First-principles data

crystal	space group	case	functional	remark	isotropic hyperfine parameter a for ²⁷Al [MHz]	axial part b of the aluminum-27 hyperfine interaction (A∥ = A_iso + 2b) [MHz]
alpha-alumina	-	molybdenum interstitial, charge +1, spin 1/2, about Ci symmetry, nucleus: Al with 6 O at 1.83 to 2.00 Å, 2.85 Å from the atom with the most spin, mean of 2 alike	PBEsol on HSE06 geometries	the isotropic part lacks core polarization	8.40	0.63
wurtzite aluminum nitride	P6₃mc, #186	molybdenum atom occupying an aluminum lattice site, charge +2, spin 1/2, about Cs symmetry, nucleus: Al with 4 N at 1.86 to 1.96 Å, 3.08 Å from the atom with the most spin, mean of 2 alike	HSE06	the isotropic part lacks core polarization	22.9	1.77
tetragonal rutile tin dioxide	-	aluminum atom occupying a tin lattice site complexed with a tantalum atom occupying a tin lattice site, charge +1, spin 1/2, about Cs symmetry, nucleus: Al with 6 O at 1.91 to 2.11 Å, part of the defect, 2.03 Å from the atom with the most spin	PBEsol on HSE06 geometries	the isotropic part lacks core polarization	-14.4	0.42
monoclinic gallium oxide	-	aluminum atom occupying a gallium lattice site complexed with a lithium atom occupying a gallium lattice site, charge -1, spin 1/2, on the Ga site with 4 O at a mean 1.84 Å and the Ga site with 6 O at a mean 2.00 Å, about C1 symmetry, nucleus: Al with 6 O at 1.78 to 2.05 Å, part of the defect, 4.31 Å from the atom with the most spin	r2SCAN on HSE06 geometries	the isotropic part lacks core polarization	-1.81	0.27
cubic Y2O3	Ia-3	Al on Y's site next to Ca on Y's site, charge 0, spin 1/2, on the Y site with 6 O at a mean 2.28 Å and the Y site with 6 O at a mean 2.28 Å, about C1 symmetry, nucleus: Al with 4 O at 1.83 to 1.88 Å, part of the defect, 2.86 Å from the atom with the most spin	r2SCAN on HSE06 geometries	a lower, rearranged state exists; the isotropic part lacks core polarization	-7.18	0.37